First-principles data

[PBE] Au3Ag on the Ir(111) substrate at a temperature of 200 °C and a pressure of 1000 Pa (remark: counted from water less hydrogen): energy of adsorbed O = 2.63 eV